Calculated properties

formula; space group; case; method; remark; result
Al3Hf; I4/mmm, tetragonal; self-supporting film (orientation (101), thickness 1.16 nm), Al3Ti-type (D022), 13 atomic planes, Al termination on both sides, truncated 0.90 Å above the next Al layer, 300 K, transport direction [010]; PBEsol + non-self-consistent spin-orbit coupling on rescaled r2SCAN geometries; "not checked against measurements; partly reconstructed from the ideal cut"; "ballistic conductance per width (Fermi level shifted by -0.2 eV) 6.68 G₀/nm; ballistic conductance per width (Fermi level shifted by -0.1 eV) 6.28 G₀/nm; ballistic conductance per width (Fermi level shifted by +0.1 eV) 4.94 G₀/nm; ballistic conductance per width (Fermi level shifted by +0.2 eV) 4.76 G₀/nm"
Pd2Al3; P-3m1, trigonal; self-supporting film (orientation (0001), thickness 0.52 nm), 5 atomic planes, Al termination top and bottom, bulk-truncated d12(Al–Pd) = 1.02 Å, 300 K, I ∥ [1-100]; PBEsol + non-self-consistent spin-orbit coupling on rescaled r2SCAN geometries; not checked against measurements; "ballistic conductance per width (Fermi level shifted by -0.2 eV) 5.62 G₀/nm; ballistic conductance per width (Fermi level shifted by -0.1 eV) 5.29 G₀/nm; ballistic conductance per width (Fermi level shifted by +0.1 eV) 4.03 G₀/nm; ballistic conductance per width (Fermi level shifted by +0.2 eV) 3.59 G₀/nm"
titanium disilicide; Fddd, orthorhombic; self-supporting film (orientation (111), thickness 0.87 nm), cell setting a shortest and c longest, 14 layers thick, Si termination top and bottom with the cut 0.28 Å above the next Si layer, ordered adsorbed N at 4.4 nm⁻² on the top side only, 300 K, current flowing along [1-10]; PBEsol on rescaled r2SCAN geometries; not checked against measurements; "ballistic conductance per width (Fermi level shifted by -0.2 eV) 4.94 G₀/nm; ballistic conductance per width (Fermi level shifted by -0.1 eV) 4.66 G₀/nm; ballistic conductance per width (Fermi level shifted by +0.1 eV) 4.58 G₀/nm; ballistic conductance per width (Fermi level shifted by +0.2 eV) 4.11 G₀/nm"
Ru2Si; Pnma, orthorhombic; self-supporting film (orientation (100), thickness 0.7 nm), 16 atomic planes, Ru termination top and bottom, bulk-truncated d12(Ru–Si) = 0.18 Å, 300 K, I ∥ [010]; RPBE on rescaled r2SCAN geometries; "not checked against measurements; functionals differ widely on its moments"; "ballistic conductance per width 7.05 G₀/nm; ballistic conductance per cross-sectional area 0.770 ×10¹⁵ S/m²; ratio to the bulk's ballistic conductance per area 1.04; ratio to the bulk's conductivity (at the same constant relaxation time) 0.773"
vanadium disilicide; P6_222, hexagonal; self-supporting film (orientation (0001), thickness 2.32 nm), at 300 K, for charge transport in the [11-20] direction in a slab of 11 atomic planes; PBEsol on rescaled r2SCAN geometries; not checked against measurements; "ballistic conductance per width 10.9 G₀/nm; ballistic conductance per cross-sectional area 0.364 ×10¹⁵ S/m²; ratio to the bulk's ballistic conductance per area 0.845; ratio to the bulk's conductivity (at the same constant relaxation time) 0.741; share of the ballistic conductance in the majority spin channel 48 %"
TaAs; I41md; free-standing 0.59 nm thick (001) film, 4 atomic layers, unlike faces with the top one Ta-terminated, with 8.4 H atoms/nm² adsorbed in an ordered layer on the top face, 300 K, current along the less conductive in-plane <100> axis; r2SCAN; "not checked against measurements; magnetic here, unlike the bulk, perhaps spuriously; functionals differ widely on its moments"; "ballistic conductance per width 2.07 G₀/nm; ballistic conductance per cross-sectional area 0.274 ×10¹⁵ S/m²; ratio to the bulk's ballistic conductance per area 6.70; ratio to the bulk's conductivity (at the same constant relaxation time) 4.43; share of the ballistic conductance in the majority spin channel 42 %; ratio to the clean film's ballistic conductance (along the same crystal direction) 0.638"
HfN; Fm-3m; free-standing 0.65 nm thick (111) film, 5 atomic layers, both faces Hf-terminated, 300 K, current along [10-1]; r2SCAN; "not checked against measurements; magnetic here, unlike the bulk, perhaps spuriously"; "ballistic conductance per width 4.48 G₀/nm; ballistic conductance per cross-sectional area 0.534 ×10¹⁵ S/m²; ratio to the bulk's ballistic conductance per area 0.463; ratio to the bulk's conductivity (at the same constant relaxation time) 0.177; share of the ballistic conductance in the majority spin channel 28 %"
Pt2Al3; P-3m1, trigonal; self-supporting film (orientation (0001), thickness 0.52 nm), 5 atomic planes, Al termination top and bottom, bulk-truncated d12(Al–Pt) = 0.97 Å, 300 K, I ∥ [11-20]; RPBE on rescaled r2SCAN geometries; not checked against measurements; "ballistic conductance per width 4.39 G₀/nm; ballistic conductance per cross-sectional area 0.646 ×10¹⁵ S/m²; ratio to the bulk's ballistic conductance per area 1.36; ratio to the bulk's conductivity (at the same constant relaxation time) 1.17"
iridium; Fm-3m, cubic; self-supporting film (orientation (111), thickness 5.12 nm), at 300 K, for charge transport in the [10-1] direction in a slab of 23 atomic planes; RPBE on rescaled r2SCAN geometries; not checked against measurements; "ballistic conductance per width (Fermi level shifted by -0.2 eV) 115 G₀/nm; ballistic conductance per width (Fermi level shifted by -0.1 eV) 113 G₀/nm; ballistic conductance per width (Fermi level shifted by +0.1 eV) 112 G₀/nm; ballistic conductance per width (Fermi level shifted by +0.2 eV) 113 G₀/nm"
W2N; I41/amd; free-standing 0.21 nm thick (100) film, 1 atomic layer, 300 K, current along [001]; PBEsol on rescaled r2SCAN geometries; not checked against measurements; "ballistic conductance per width (Fermi level shifted by -0.2 eV) 1.64 G₀/nm; ballistic conductance per width (Fermi level shifted by -0.1 eV) 1.80 G₀/nm; ballistic conductance per width (Fermi level shifted by +0.1 eV) 2.56 G₀/nm; ballistic conductance per width (Fermi level shifted by +0.2 eV) 2.26 G₀/nm"
triniobium aluminide; Pm-3n, cubic; self-supporting film (orientation (111), thickness 0.64 nm), thickness 9 atomic layers, two Al-terminated surfaces, T = 300 K, I ∥ [1-21]; PBEsol on rescaled r2SCAN geometries; not checked against measurements; "ballistic conductance per width 3.61 G₀/nm; ballistic conductance per cross-sectional area 0.442 ×10¹⁵ S/m²; ratio to the bulk's ballistic conductance per area 0.441; ratio to the bulk's conductivity (at the same constant relaxation time) 0.342"
PtAl2; Fm-3m; free-standing 0.42 nm thick (110) film, 2 atomic layers, 300 K, current along [1-10]; r2SCAN; not checked against measurements; "ballistic conductance per width 5.90 G₀/nm; ballistic conductance per cross-sectional area 1.10 ×10¹⁵ S/m²; ratio to the bulk's ballistic conductance per area 1.23; ratio to the bulk's conductivity (at the same constant relaxation time) 0.837"
scandium trialuminide; Pm-3m, cubic; self-supporting film (orientation (111), thickness 3.07 nm), 13 atomic planes, ordered array of 3.5 O adatoms per nm² on the upper surface, at 300 K, current flow in the [10-1] direction; r2SCAN; not checked against measurements; "ballistic conductance per width 14.4 G₀/nm; ballistic conductance per cross-sectional area 0.363 ×10¹⁵ S/m²; ratio to the bulk's ballistic conductance per area 0.635; ratio to the bulk's conductivity (at the same constant relaxation time) 0.423; ratio to the clean film's ballistic conductance (along the same crystal direction) 0.963"
NbAs; I41md; free-standing 0.68 nm thick (112) film, 6 atomic layers, unlike faces with the top one Nb-terminated, with 3.2 Cl atoms/nm² adsorbed in an ordered layer on the top face, 300 K, current along [1-10]; r2SCAN; "not checked against measurements; magnetic here, unlike the bulk, perhaps spuriously; functionals differ widely on its moments; very sensitive to the Fermi level"; "ballistic conductance per width (Fermi level shifted by -0.2 eV) 0.944 G₀/nm; ballistic conductance per width (Fermi level shifted by -0.1 eV) 0.491 G₀/nm; ballistic conductance per width (Fermi level shifted by +0.1 eV) 1.84 G₀/nm; ballistic conductance per width (Fermi level shifted by +0.2 eV) 2.25 G₀/nm"
OsAl; Pm-3m, cubic; self-supporting film (orientation (100), thickness 1.95 nm), thickness 13 atomic layers, two Al-terminated surfaces, T = 300 K, I ∥ [010]; PBEsol on rescaled r2SCAN geometries; not checked against measurements; "ballistic conductance per width (Fermi level shifted by -0.2 eV) 28.4 G₀/nm; ballistic conductance per width (Fermi level shifted by -0.1 eV) 27.6 G₀/nm; ballistic conductance per width (Fermi level shifted by +0.1 eV) 24.0 G₀/nm; ballistic conductance per width (Fermi level shifted by +0.2 eV) 21.2 G₀/nm"
Al2Sc; Fd-3m; free-standing 1.07 nm thick (100) film, 11 atomic layers, both faces Al-terminated, 300 K, current along the less conductive in-plane <110> axis; PBEsol on rescaled r2SCAN geometries; not checked against measurements; "ballistic conductance per width (Fermi level shifted by -0.2 eV) 4.74 G₀/nm; ballistic conductance per width (Fermi level shifted by -0.1 eV) 5.11 G₀/nm; ballistic conductance per width (Fermi level shifted by +0.1 eV) 5.39 G₀/nm; ballistic conductance per width (Fermi level shifted by +0.2 eV) 5.88 G₀/nm"
rhodium silicide; Pnma, orthorhombic; self-supporting film (orientation (010), thickness 0.46 nm), at 300 K, for charge transport in the [100] direction in a slab of 3 atomic planes; PBEsol + non-self-consistent spin-orbit coupling on rescaled r2SCAN geometries; "not checked against measurements; functionals differ widely on its moments; run without spin, though it may be magnetic"; "ballistic conductance per width 2.73 G₀/nm; ballistic conductance per cross-sectional area 0.458 ×10¹⁵ S/m²; ratio to the bulk's ballistic conductance per area 3.89; ratio to the bulk's conductivity (at the same constant relaxation time) 5.21"
nickel; Fm-3m, cubic; self-supporting film (orientation (111), thickness 1 nm), at 300 K, for charge transport in the [10-1] direction in a slab of 5 atomic planes; r2SCAN on rescaled PBEsol geometries; not checked against measurements; "ballistic conductance per width 19.4 G₀/nm; ballistic conductance per cross-sectional area 1.50 ×10¹⁵ S/m²; ratio to the bulk's ballistic conductance per area 0.883; ratio to the bulk's conductivity (at the same constant relaxation time) 0.954; share of the ballistic conductance in the majority spin channel 39 %"
tantalum nitride; P-6m2, hexagonal; self-supporting film (orientation (11-20), thickness 2.94 nm), at 300 K, for charge transport in the [1-100] direction in a slab of 20 atomic planes; r2SCAN; "not checked against measurements; magnetic here, unlike the bulk, perhaps spuriously"; "ballistic conductance per width 3.02 G₀/nm; ballistic conductance per cross-sectional area 0.0797 ×10¹⁵ S/m²; ratio to the bulk's ballistic conductance per area 2.23; ratio to the bulk's conductivity (at the same constant relaxation time) 1.28; share of the ballistic conductance in the majority spin channel 53 %"